Simulation summary

We ran RPBE//r²SCAN+rVV10 on the etch step *HfF4 + *O + HF(g) + HF(g) → *HfF4-F + *O-H + HF(g) (HF splitting its H-F bond over HfF4 and O, with a second HF as the proton's relay) on fluorinated monoclinic HfO2(-111) surface at a F coverage of 18.3 nm⁻² (at a site where one Hf atom starts bonded to O at 1.96, O at 1.98, O at 2.22, F at 2.01, F at 2.05, F at 2.14, F at 2.34 Å, 1.31 nm² cell) (remark: not checked against measurements; the surface is metastable, as it has a lower form) and found that its activation barrier relative to the adsorbed state is 1.54 eV and its energy of the transition state relative to the isolated reactants is 1.35 eV. When the reaction In-O-H* + SiH3(NiPr2) → In-O-SiH3* + HNiPr2 (next cycle's ligand exchange; following O-H* + InMe3 → O-InMe2* + CH4 and then O-InMe2* + H2O → O-InMe(OH)* + CH4 and then O-InMe(OH)* + H2O → O-In(OH)2* + CH4; the grafted In is bonded to one O and one OH of the surface) on (101)-oriented alpha-cristobalite SiO2 with a silanol number of 4.9 OH/nm2 (all single silanols) (1.63 nm² cell) is calculated with RPBE//r²SCAN+rVV10 (remark: r2SCAN+rVV10 missed its lab check on barriers; a barrierless path may exist; a lower path may exist; the starting surface has a lower form), the energy barrier relative to the adsorbed reactants is 0.19 eV and the ΔE‡ relative to separated reactants is 0.93 eV.